rev-vdW-DF2 predicts that a 6-layer stack of MoS2 in AbA BcB AbA CaC BcB CaC stacking (sites lettered from the bottom, anions in capitals) (remark: not checked against measurements) has a difference in mean electrostatic potential at the atomic sites (layer 2 minus layer 1, counted from the bottom) of -51.4 mV, a difference in mean electrostatic potential at the atomic sites (layer 3 minus layer 2, counted from the bottom) of 61.8 mV, a difference in mean electrostatic potential at the atomic sites (layer 4 minus layer 3, counted from the bottom) of 63.4 mV, a difference in mean electrostatic potential at the atomic sites (layer 5 minus layer 4, counted from the bottom) of 62.1 mV and a difference in mean electrostatic potential at the atomic sites (layer 6 minus layer 5, counted from the bottom) of -70.5 mV.